{"formula": "zinc blende CdTe", "sg": "F-43m", "case": "Zn incorporated on the Cd sublattice (Zn_Cd), neutral", "xc": "r2SCAN", "remark": "a lower structure may have been missed; this charge state may not be the stable one", "d(Zn–Te) for the 4 closest Te atoms [Å]": 2.68, "Zn–Te stretching force constant for the 4 nearest Te neighbors [eV/Å²]": 2.8}